Simulation summary

monoclinic CuHg2AlTe4 (Cm) / PBEsol / shear modulus (Hill average): 17.45 GPa / Young's modulus (Hill average): 46.39 GPa / Poisson's ratio (Hill average): 0.329 / longitudinal speed of sound in a polycrystal: 3.166 km/s / transverse speed of sound in a polycrystal: 1.597 km/s / elastic Debye temperature: 170.8 K
rhombohedral Al7P2As3Sb2 (R3m) / PBEsol / shear modulus (Hill average): 36.84 GPa / Young's modulus (Hill average): 93.72 GPa / elastic constant C11: 123.9 GPa / elastic constant C12: 42.96 GPa / elastic constant C13: 36.73 GPa